At the GGA-PBEsol level, the band of the twist of SiH2 bonded to Cl and O (one mode per cell) at the reacting site after the step O-SiMe3* + SiH2Cl2 → O-SiH2Cl* + SiMe3Cl (earlier: SiMe3(NMe2) binds at O-H and loses NMe2 as HNMe2) on OH-terminated α-cristobalite SiO₂(101) with 4.9 single Si-OH groups per nm² (1.6 nm² supercell) (remark: not checked against measurements; the product may have lower forms) shows an infrared intensity per cell for polarization perpendicular to the surface of 0.7 km/mol.